First-principles data

When Ti₄O₅ (space group I4/m) is calculated with HSE06, the density of states within about 0.4 eV of the Fermi level is 0.321 states/eV per atom. We ran SCAN+rVV10 on InGa₃Se₃S (space group Pm) and found that its calculated band gap is 1.2 eV. When an Al-on-In substitution (AlIn) (site 2 of 2) in ZrPt₁₂In₃ (space group P4/mmm) (1-in-6 replacement) is calculated with r²SCAN, the lattice constant a is 4.008 Å, the lattice constant c is 15.96 Å, the mean distance from the doped site to its 12 nearest neighbours is 2.793 Å and the change in volume per atom is -1.068 %. We ran r²SCAN on a Mo-on-Ir substitution (MoIr) in IrGe₄ (space group P3₁21) (1-in-6 replacement) and found that its density of states within about 0.4 eV of the Fermi level is 0.306 states/eV per atom. We ran RPA@PBEsol on TaTiMn4Al2 (space group P4/mmm) (remark: doubtful: it includes the strain energy of another functional's geometry) and found that its energy of mixing from TiMn2Al and TaMn2Al in the Fm-3m structure is -8.716 meV/atom. When Mn2Co2Ni5 (space group C2/m) is calculated with r²SCAN (remark: doubtful: two programs disagree under PBEsol), the extinction coefficient at 589 nm is 3.792. When the (10-10) ZrPtSi surface (space group P6₃mc) (10.9 Å thick film) is calculated with HSE12s (remark: doubtful: the cells may differ in a second way, such as a distortion that only some of them made, so their differences needn't come from the stated change), the work function is 4.7 eV. We ran r²SCAN on Ti₃AgCu₄ (space group Pmm2) and found that its density of states within about 0.4 eV of the Fermi level is 0.758 states/eV per atom. When a La-on-Ba substitution (LaBa) in Ba₂TiRuO₆ (space group Cmmm) (1-in-6 replacement) is calculated with HSE06, the spin polarisation near the Fermi level is -99.68 %, the net spin moment of the cell is 5 μB and the largest spin moment on one atom is 1.162 μB. We ran PBEsol+SOC on CeOs₂Si₂ (space group I4/mmm) and found that its density of states within about 0.2 eV of the Fermi level is 1.421 states/eV per atom. We ran r2SCAN+rVV10 on a neutral missing Sc atom (VSc) in MgSc₂Br₆ (space group C2/m) (27-atom supercell, elemental reference states) and found that its defect formation energy is 0.4 eV. When a neutral missing Pd atom (VPd) (site 3 of 5) in Pd₁₂AuIn₃ (space group P4/mmm) (32-atom host supercell) is calculated with r²SCAN, the mean outward shift of the defect site's first shell of neighbours is -0.036 Å and the largest shift of a host atom is 0.064 Å.